LAK + Boltzmann transport with a constant mean free path gives Hf3Cu4Si2 (P-62m, no. 189) (at the r2SCAN equilibrium geometry) (remark: the same calculation in r2SCAN missed its lab check; the mean Hall coefficient's sign depends on the scattering that is assumed) an ordinary Hall effect (OHE) coefficient in a weak a-axis magnetic field at 295 K (negative for electrons) of -4.61 ×10⁻¹⁰ m³/C, a normal Hall coefficient at 295 K in a weak magnetic field parallel to c (negative for n-type conduction) of 8.34 ×10⁻¹⁰ m³/C and a direction-averaged initial slope dρ_H/dB of the ordinary Hall resistivity at 295 K (negative if electron-like) of -0.293 ×10⁻¹⁰ m³/C.
HSE06 + Boltzmann transport with a constant mean free path predicts that La3V2N6 (I4/mmm, no. 139) (at the r2SCAN equilibrium geometry) (remark: the same calculation in r2SCAN missed its lab check; so anisotropic that a polycrystal's value can lie far from the mean; numerically unsure, as it hardly conducts in one direction) has an ordinary Hall effect (OHE) coefficient in a weak a-axis magnetic field at 295 K (negative for electrons) of -6.59 ×10⁻¹⁰ m³/C, a normal Hall coefficient at 295 K in a weak magnetic field parallel to c (negative for n-type conduction) of -9.67 ×10⁻¹⁰ m³/C and a direction-averaged initial slope dρ_H/dB of the ordinary Hall resistivity at 295 K (negative if electron-like) of -7.61 ×10⁻¹⁰ m³/C.
HSE06 + Boltzmann transport with a constant relaxation time gives Pt5ZnP (P4/mmm, no. 123) (at the r2SCAN equilibrium geometry) (remark: the same calculation in r2SCAN missed its lab check on Hall coefficients for a constant mean free path) an ordinary Hall effect (OHE) coefficient in a weak a-axis magnetic field at 295 K (negative for electrons) of 3.96 ×10⁻¹⁰ m³/C, a normal Hall coefficient at 295 K in a weak magnetic field parallel to c (negative for n-type conduction) of 1.62 ×10⁻¹⁰ m³/C and a direction-averaged initial slope dρ_H/dB of the ordinary Hall resistivity at 295 K (negative if electron-like) of 3.18 ×10⁻¹⁰ m³/C.
HSE06 + Boltzmann transport with a constant mean free path gives bcc Mg (at the r2SCAN equilibrium geometry) (remark: the same calculation in r2SCAN missed its lab check; the lattice has imaginary phonons at 295 K in one or more functionals) an ordinary Hall coefficient for ωcτ ≪ 1 at 295 K (RH < 0 for electrons) of -0.608 ×10⁻¹⁰ m³/C.
LAK + Boltzmann transport with a constant relaxation time predicts that Li2Ta3N5 (C2/m, no. 12) (structure optimized with r2SCAN, axes chosen so that a > c > b) (remark: the same calculation in r2SCAN missed its lab check on Hall coefficients for a constant mean free path; so anisotropic that a polycrystal's value can lie far from the mean) has a direction-averaged initial slope dρ_H/dB of the ordinary Hall resistivity at 295 K (negative if electron-like) of -3.28 ×10⁻¹⁰ m³/C.
LAK + Boltzmann transport with a constant mean free path predicts that HfOsSi (Ima2, no. 46) (after r2SCAN structural relaxation, unit cell with c < a < b) (remark: the same calculation in r2SCAN missed its lab check; so anisotropic that a polycrystal's value can lie far from the mean) has an ordinary Hall effect (OHE) coefficient in a weak a-axis magnetic field at 295 K (negative for electrons) of 12.5 ×10⁻¹⁰ m³/C, an ordinary Hall coefficient R0 at 295 K in a weak field parallel to b (negative for electron-like carriers) of 6.52 ×10⁻¹⁰ m³/C, a normal Hall coefficient at 295 K in a weak magnetic field parallel to c (negative for n-type conduction) of -3.40 ×10⁻¹⁰ m³/C and a direction-averaged initial slope dρ_H/dB of the ordinary Hall resistivity at 295 K (negative if electron-like) of 5.22 ×10⁻¹⁰ m³/C.
PBEsol + Boltzmann transport with a constant relaxation time gives Ba2Bi (I4/mmm, no. 139) (at the r2SCAN equilibrium geometry) (remark: the same calculation in r2SCAN missed its lab check on Hall coefficients for a constant mean free path; without dispersion, so weakly bound layers or chains may lie too far apart; the mean Hall coefficient's sign depends on the scattering that is assumed; so anisotropic that a polycrystal's value can lie far from the mean) an ordinary Hall effect (OHE) coefficient in a weak a-axis magnetic field at 295 K (negative for electrons) of 14.6 ×10⁻¹⁰ m³/C, a normal Hall coefficient at 295 K in a weak magnetic field parallel to c (negative for n-type conduction) of -11.1 ×10⁻¹⁰ m³/C and a direction-averaged initial slope dρ_H/dB of the ordinary Hall resistivity at 295 K (negative if electron-like) of 6.04 ×10⁻¹⁰ m³/C.
HSE06 + Boltzmann transport with a constant mean free path predicts that ScAgGe (P-62m, no. 189) (at the r2SCAN equilibrium geometry) (remark: the same calculation in r2SCAN missed its lab check; the mean Hall coefficient's sign depends on the scattering that is assumed; so anisotropic that a polycrystal's value can lie far from the mean) has an ordinary Hall effect (OHE) coefficient in a weak a-axis magnetic field at 295 K (negative for electrons) of -54.2 ×10⁻¹⁰ m³/C, a normal Hall coefficient at 295 K in a weak magnetic field parallel to c (negative for n-type conduction) of 61.9 ×10⁻¹⁰ m³/C and a direction-averaged initial slope dρ_H/dB of the ordinary Hall resistivity at 295 K (negative if electron-like) of -15.5 ×10⁻¹⁰ m³/C.
LAK + Boltzmann transport with a constant mean free path predicts that Lu5Ni2In4 (Pbam, no. 55) (after r2SCAN structural relaxation, unit cell with c < a < b) (remark: the same calculation in r2SCAN missed its lab check; so anisotropic that a polycrystal's value can lie far from the mean) has an ordinary Hall effect (OHE) coefficient in a weak a-axis magnetic field at 295 K (negative for electrons) of -1.59 ×10⁻¹⁰ m³/C, an ordinary Hall coefficient R0 at 295 K in a weak field parallel to b (negative for electron-like carriers) of 0.807 ×10⁻¹⁰ m³/C, a normal Hall coefficient at 295 K in a weak magnetic field parallel to c (negative for n-type conduction) of -12.5 ×10⁻¹⁰ m³/C and a direction-averaged initial slope dρ_H/dB of the ordinary Hall resistivity at 295 K (negative if electron-like) of -4.44 ×10⁻¹⁰ m³/C.
r²SCAN + spin-orbit coupling + Boltzmann transport with a constant mean free path predicts that B2 RhGa (at the r2SCAN equilibrium geometry) (remark: the same calculation in r2SCAN missed its lab check; the mean Hall coefficient's sign depends on the scattering that is assumed) has an ordinary Hall coefficient for ωcτ ≪ 1 at 295 K (RH < 0 for electrons) of -2.21 ×10⁻¹⁰ m³/C.
LAK + Boltzmann transport with a constant mean free path predicts that TlMo6S8 (R-3, no. 148) (at the r2SCAN equilibrium geometry) (remark: the same calculation in r2SCAN missed its lab check) has an ordinary Hall effect (OHE) coefficient in a weak a-axis magnetic field at 295 K (negative for electrons) of -8.57 ×10⁻¹⁰ m³/C, a normal Hall coefficient at 295 K in a weak magnetic field parallel to c (negative for n-type conduction) of -4.59 ×10⁻¹⁰ m³/C and a direction-averaged initial slope dρ_H/dB of the ordinary Hall resistivity at 295 K (negative if electron-like) of -7.24 ×10⁻¹⁰ m³/C.
r²SCAN + spin-orbit coupling + Boltzmann transport with a constant mean free path gives NaPt3O4 (Pm-3n, no. 223) (at the r2SCAN equilibrium geometry) (remark: the same calculation in r2SCAN missed its lab check) an ordinary Hall coefficient for ωcτ ≪ 1 at 295 K (RH < 0 for electrons) of -0.050 ×10⁻¹⁰ m³/C.
r²SCAN + spin-orbit coupling + Boltzmann transport with a constant relaxation time predicts that ZrP2 (Pnma, no. 62) (relaxed using the r2SCAN functional, b the shortest axis and c the longest) (remark: the same calculation in r2SCAN missed its lab check on Hall coefficients for a constant mean free path; the mean Hall coefficient's sign depends on the scattering that is assumed; so anisotropic that a polycrystal's value can lie far from the mean) has an ordinary Hall effect (OHE) coefficient in a weak a-axis magnetic field at 295 K (negative for electrons) of 25.3 ×10⁻¹⁰ m³/C, an ordinary Hall coefficient R0 at 295 K in a weak field parallel to b (negative for electron-like carriers) of -27.1 ×10⁻¹⁰ m³/C, a normal Hall coefficient at 295 K in a weak magnetic field parallel to c (negative for n-type conduction) of 5.09 ×10⁻¹⁰ m³/C and a direction-averaged initial slope dρ_H/dB of the ordinary Hall resistivity at 295 K (negative if electron-like) of 1.11 ×10⁻¹⁰ m³/C.
r²SCAN + spin-orbit coupling + Boltzmann transport with a constant relaxation time gives Lu2ReC2 (Pnma, no. 62) (relaxed using the r2SCAN functional, b the shortest axis and c the longest) (remark: the same calculation in r2SCAN missed its lab check on Hall coefficients for a constant mean free path) an ordinary Hall effect (OHE) coefficient in a weak a-axis magnetic field at 295 K (negative for electrons) of -2.58 ×10⁻¹⁰ m³/C, an ordinary Hall coefficient R0 at 295 K in a weak field parallel to b (negative for electron-like carriers) of 13.2 ×10⁻¹⁰ m³/C, a normal Hall coefficient at 295 K in a weak magnetic field parallel to c (negative for n-type conduction) of -4.05 ×10⁻¹⁰ m³/C and a direction-averaged initial slope dρ_H/dB of the ordinary Hall resistivity at 295 K (negative if electron-like) of 2.21 ×10⁻¹⁰ m³/C.
r²SCAN + spin-orbit coupling + Boltzmann transport with a constant mean free path gives Pt2Al3 (P-3m1, no. 164) (at the r2SCAN equilibrium geometry) (remark: the same calculation in r2SCAN missed its lab check) an ordinary Hall effect (OHE) coefficient in a weak a-axis magnetic field at 295 K (negative for electrons) of 4.14 ×10⁻¹⁰ m³/C, a normal Hall coefficient at 295 K in a weak magnetic field parallel to c (negative for n-type conduction) of 4.98 ×10⁻¹⁰ m³/C and a direction-averaged initial slope dρ_H/dB of the ordinary Hall resistivity at 295 K (negative if electron-like) of 4.42 ×10⁻¹⁰ m³/C.
LAK + Boltzmann transport with a constant mean free path gives HfCuGe2 (P4/nmm, no. 129) (at the r2SCAN equilibrium geometry) (remark: the same calculation in r2SCAN missed its lab check) an ordinary Hall effect (OHE) coefficient in a weak a-axis magnetic field at 295 K (negative for electrons) of 5.89 ×10⁻¹⁰ m³/C, a normal Hall coefficient at 295 K in a weak magnetic field parallel to c (negative for n-type conduction) of 1.96 ×10⁻¹⁰ m³/C and a direction-averaged initial slope dρ_H/dB of the ordinary Hall resistivity at 295 K (negative if electron-like) of 4.58 ×10⁻¹⁰ m³/C.